First-principles data

[DFT (PBEsol)] TiSnS4 (space group #74), under 4 GPa pressure: cell parameter a = 6.705 angstrom, lattice parameter b = 7.105 angstrom, c-axis lattice parameter = 9.845 angstrom, D_calc = 4.176 g/cm3, mean nearest-neighbor separation = 2.434 angstrom, shortest Sn–X distance (X in the first shell) = 2.514 angstrom
[GW (G0W0@LDA)] CsAu3Se2 (space group #164), at the lattice parameters of RbAu3Se2: computed band gap Eg = 2.52 eV
[DFT (r2SCAN)] Hf4Al3C6 (space group #194): DOS near EF (about ±0.4 eV) = 0.076 states/eV per atom
[AM05] AgInBi2 (space group #12), at the lattice parameters of AgInSn2: DOS near EF (about ±0.2 eV) = 0.401 states/eV per atom, average Fermi velocity = 10.68 10⁵ m/s
[HSE06@PBE] MgSnO2 (space group #99), at the lattice parameters of CdSnO2: computed band gap Eg = 2.19 eV
[DFT (PBEsol)] Sc2InN3 (space group I4/mmm): C33 = 336.9 GPa, C44 = 137.3 GPa, VRH Poisson's ratio = 0.229, polycrystalline P-wave velocity = 8.015 km s⁻¹, vt (polycrystal) = 4.751 km s⁻¹, θD^el = 690.3 K
[PET-MAD-S 1.6 (machine-learned potential)] ScInN2 (space group P4/mmm): energy relative to the C2/m ordering = 12.88 meV/atom
[DFT (PBEsol)] Mg2STe (space group P3m1), +2% biaxial strain in the (11-20) plane, other dimensions held: wavenumber of the lowest-lying optical phonon at the Brillouin zone centre (negative if imaginary) = 62.38 cm^-1